Calculated properties

At the r²SCAN+rVV10 level, anatase-phase TiO2 ((112) film at -1% biaxial strain, space group C2/c) (remark: not checked against measurements) shows a strain energy relative to the stress-free cell of 5.0 meV per formula unit and a mean in-plane stress (positive if tensile) of -2.4 GPa.
At the r²SCAN+rVV10 level, perovskite SrTiO3 with 3 Sr replaced by Ba in a supercell of 4 formula units (lowest arrangement found, (001) film at +2% biaxial strain, space group Pmm2) (remark: not checked against measurements; for one orientation of the dopants) shows a strain energy relative to the stress-free cell of 20.3 meV per formula unit and a mean in-plane stress (positive if tensile) of 2.8 GPa.